Computed values

Task: estimate the DFT (PBE) result for Cd$_{2}$MgS$_{3}$ in P6$_{3}$mc (pressurized to 4.5 GPa).
Answer: mean atomic volume 23.4 Å^3/atom

Task: estimate the r2SCAN meta-GGA result for Al$_{2}$PtRh in C2/m.
Answer: E$_{f}$ -0.80 eV atom⁻¹

Task: estimate the DFT-LDA result for Ge$_{5}$Si$_{3}$ in P-43m.
Answer: lowest zone-centre optic mode frequency (negative when imaginary) 89.09 cm^-1

Q: What does DFT-LDA give for CsF$_{4}$Sc in I-4m2?
A: The lowest zone-centre optic mode frequency (negative when imaginary) is -115.7 cm^-1.

Q: What does WC give for RuSi$_{2}$ in Fm-3m?
A: The D(E) averaged from about 0.2 eV below to about 0.2 eV above E$_{F}$ is 0.750 states/eV per atom and the ⟨v$_{F}$⟩ is 5.542 10⁵ m/s.

Q: What does DFT (PBE) give for a sheet of LaBr2 (+2% biaxial strain in its plane)?
A: The E$_{vac}$ − E$_{F}$ is 3.93 eV.

Q: What does PBE+D3(BJ) give for Bi$_{5}$SbTe$_{6}$ in P3m1 ((0001) biaxial strain, ε = -0.75%)?
A: The unit-cell parameter a is 4.368 Å, the unit cell dimension c is 23.96 Å, the mass density is 8.106 g cm⁻³, the average distance from each atom to its closest neighbor is 3.079 Å, the shortest Bi–X distance (X in the first shell) is 3.051 Å and the maximum first-shell Bi–neighbour separation r$_{max}$ is 3.244 Å.

Q: What does vdW-DF-cx give for Co$_{2}$NiP$_{2}$Rh in P-62m?
A: The magnetization M is 0.10 μB per atom.

Q: What does DFT-LDA give for Cl$_{2}$F$_{4}$K$_{2}$W in P4/mmm?
A: The mean atomic volume is 18.4 Å^3/atom.

Task: estimate the DFT (PBE) result for BiNbO$_{6}$Sr$_{2}$ in P4/mmm.
Answer: D(E) averaged from about 0.2 eV below to about 0.2 eV above E$_{F}$ 0.119 states/eV per atom

Q: What does HSE06 hybrid DFT give for elpasolite F$_{6}$NaRb$_{2}$Sc?
A: The calculated smallest direct gap is 9.313 eV.

Q: What does vdW-DF2 give for HZO in P-4m2 (+2% strain applied along the [110] axis) (remark: doubtful)?
A: The harmonic mean of the directional hole effective masses is 1.557 m_e.